Computed values

r2SCAN+rVV10 gives interstitial hydrogen within the layer of free-standing single-layer 2H-WS2 a q at E_F = E_VBM + E_g/2 of 1 e.

r2SCAN+rVV10 predicts that an adatom of S on free-standing monolayer 2H-MoS2 has a q at E_F = E_VBM + E_g/2 of 0.00 e.

HSE06 hybrid DFT gives Nb on Mo's site in free-standing monolayer 2H-MoTe2 a q at E_F = E_VBM + E_g/2 of -1 e, a most positive stable charge state of 0.00 e and a minimum stable charge state of -1 e.

r2SCAN+rVV10 predicts that Ti on W's site beside O on Se's site in free-standing monolayer 2H-WSe2 has a q at E_F = E_VBM + E_g/2 of -1 e.

r2SCAN+rVV10 gives substrate-free 1L 2H-MoSe2 with one Cu adatom a q at E_F = E_VBM + E_g/2 of 1 e.

r2SCAN+rVV10 predicts that phosphorus atom replacing tellurium in a free-standing GaTe monolayer has a q at E_F = E_VBM + E_g/2 of -1 e.

HSE06 hybrid DFT gives an interstitial of C within the atomic layer of free-standing single-layer InSe a q at E_F = E_VBM + E_g/2 of 0.00 e, a most positive stable charge state of 1 e and a minimum stable charge state of -1 e.